Calculated properties

CoSi2, (223) slab, CaF2 type, unreconstructed, vicinal of (111), intact Si-Co-Si terrace layer, lowest-energy edge (PBEsol, midpoint μ), min. CN = 5 at Si, ΔN_Si = +1 per period vs. bulk + terraces by DFT-PBEsol (remark: not checked against measurements) => work function Φ 5.0 eV